Simulation summary

HfO2 [P42/nmc], (101) surface, 11.7 Å film; WC; ionization potential: 6.82 eV
trigonal Y3C2I [No. 164], (11-20) surface, 3.7 Å thick layer; DFT (PBE); ionization potential: 2.00 eV